First-principles data

r2SCAN+rVV10 with HSE06 band edges gives monolayer PtTeS stacked on monolayer HfS2 (remark: this method failed a lab check: barrier for holes) a hole barrier from the lower sheet into the upper of -0.389 eV.
r2SCAN+rVV10 with HSE06 band edges gives InSe on GaS (remark: this method failed a lab check: barrier for holes) a hole barrier from the lower sheet into the upper of -0.381 eV.
r2SCAN+rVV10 with HSE06 band edges gives PtTeSe on PtTeS (remark: this method failed a lab check: barrier for holes) a hole barrier from the lower sheet into the upper of -0.668 eV.
r2SCAN+rVV10 with HSE06 band edges predicts that monolayer GaS stacked on monolayer BiOBr (remark: this method failed a lab check: barrier for holes) has a hole barrier from the lower sheet into the upper of -1.11 eV.